Simulation summary

| Crystal | Space group | Case | Method | E_form [eV] |
|---|---|---|---|---|
| MgZnGa6 | P4/mmm | neutral H interstitial, 32-atom cell, from the pure elements | PBEsol | 0.60 |